Calculated properties

Formula, System, Method, Remark, Decadic logarithm of the rate coefficient in s⁻¹ for reaction out of the adsorbed state at 250 °C
"amorphous Si3N4 (4.3 NH2/nm², 4.3 NH/nm²) after the reaction Mo(cht)(CO)3 → Mo(cht)(CO)2* + CO", "reaction Mo(cht)(CO)2* + H2 → Mo(cht)(CO)(H2)* + CO, supercell area 1.16 nm², p_gas = 10 Pa", transition-state theory on optB88-vdW//r²SCAN+rVV10, not checked against measurements; its edge-sharing tetrahedra may be unusually reactive; one patch of a glass that a learned potential made; the slab has a lower form; with estimated vibrations, -7.8